{"formula": "the aqueous cleavage of the In-N bond of [In(OH)3-NH2]⁻ (a cluster model of InN in an alkali) by HCl", "case": "3 further explicit waters, etchant at 1 mol/L, its parts already together, a path on which the metal first binds the new group", "xc": "r²SCAN-D4/SMD//B3LYP-D4", "remark": "this method missed its lab check; the metal has fewer neighbors than in many solids, so may react far more easily than its film; the metal may hold too few waters; ωB97M-V's barriers on metals are below measured ones", "free energy of activation ΔG_act (25 °C, max. rise from reactants or any prior minimum) [kJ mol⁻¹]": 38.6, "log10 of the Eyring rate constant per bond (s⁻¹) at 25 °C and 1 M preassociated etchant": 6.0}
{"formula": "H3PO4-induced Si–Si bond scission in the silicon model cluster Si(SiH3)(OH)2–SiH3 in the aqueous phase", "case": "3 further explicit waters, etchant at 1 mol/L, direct path with no adduct", "xc": "ωB97M-V/SMD//B3LYP-D4", "remark": "this method missed its lab check", "free energy of activation ΔG_act (25 °C, max. rise from reactants or any prior minimum) [kJ mol⁻¹]": 92.1, "decadic logarithm of the Eyring–Polanyi rate per bond in s⁻¹ at 25 °C with etchant at 1 mol dm⁻³": -3.3, "log_10 of the per-bond second-order Eyring rate constant (M⁻¹ s⁻¹) at 25 °C in the dilute limit": -3.3}
{"formula": "the aqueous cleavage of the Ge-O bond of GeH(GeH3)2-OH (a cluster model of germanium) by F⁻", "case": "3 further explicit waters, etchant at 1 mol/L, an alternative to the lowest path found, associative path", "xc": "r²SCAN-D4/SMD//B3LYP-D4", "remark": "this method missed its lab check; rough, as a constrained structure stands in for a saddle", "free energy of activation ΔG_act (25 °C, max. rise from reactants or any prior minimum) [kJ mol⁻¹]": 77.2}
{"formula": "aqueous-phase Si–N bond cleavage by H2O, aided by ethylenediamine, in the SiN_x model cluster Si(NH2)3-N(SiH3)2", "case": "3 further explicit waters, etchant at 1 mol/L, a second alternative to the lowest path found, associative path", "xc": "PBE0-D3(BJ)/SMD//B3LYP-D4", "remark": "this method missed its lab check; ωB97M-V's Si-N barriers are far below those from measured etch rates", "free energy of activation ΔG_act (25 °C, max. rise from reactants or any prior minimum) [kJ mol⁻¹]": 79.9}